DFT results

Q: What does r²SCAN give for Cu₃Au₂Pt₂(100) surface in P1̄, #2 (8.1-Å-thick slab)?
A: The mean NN distance is 2.555 Å, the slab thickness between the outermost nuclei is 7.083 Å and the shortest interatomic distance d_min is 2.481 Å.

Task: estimate the HSE result for ordered Mg₀.₅Hg₀.₅Se(100) surface in Pna2₁, #33 (7.4-Å-thick slab).
Answer: mean NN distance 2.531 Å, slab thickness between the outermost nuclei 5.535 Å and shortest interatomic distance d_min 2.481 Å

Q: What does GGA-PBEsol give for Pd₄MnTi₃(110) surface in P4/mmm, #123 (4.4-Å-thick slab) (remark: doubtful)?
A: The mean NN distance is 2.478 Å, the slab thickness between the outermost nuclei is 2.265 Å and the shortest interatomic distance d_min is 2.408 Å.

Task: estimate the r²SCAN result for CoHfSi(001) surface in Pnma, #62 (14.0-Å-thick slab).
Answer: mean NN distance 2.420 Å, slab thickness between the outermost nuclei 12.81 Å and shortest interatomic distance d_min 2.246 Å

Q: What does r²SCAN give for AgPt₈(0001) surface in P3̄1m, #162 (13.6-Å-thick slab)?
A: The mean NN distance is 2.768 Å, the slab thickness between the outermost nuclei is 11.41 Å and the shortest interatomic distance d_min is 2.763 Å.

Task: estimate the GGA-PBEsol result for the (100) surface of Zr4PtZn in C2/m (16.3 Å film).
Answer: mean NN distance 2.832 Å, slab thickness between the outermost nuclei 14.18 Å and shortest interatomic distance d_min 2.747 Å

Q: What does r²SCAN give for the (100) surface of Ti2NiAs in P21/m (9.3 Å film)?
A: The mean NN distance is 2.436 Å, the slab thickness between the outermost nuclei is 8.449 Å and the shortest interatomic distance d_min is 2.362 Å.

Task: estimate the r²SCAN result for Pt₃Fe₂V(101) surface in P4/mmm, #123 (10.5-Å-thick slab) (remark: doubtful).
Answer: mean NN distance 2.585 Å, slab thickness between the outermost nuclei 10.28 Å and shortest interatomic distance d_min 2.414 Å